First-principles data

compound	space group	case	functional	angle at the hydrogen atom between its bonds to C and Hf [degrees]
monoclinic HfO2	P21/c	C on O's site next to interstitial H, charge +1, at a 3-fold site of O, C1 symmetry, atom: the defect's H, with 1 C and 1 Hf as neighbours	DFT-r2SCAN	103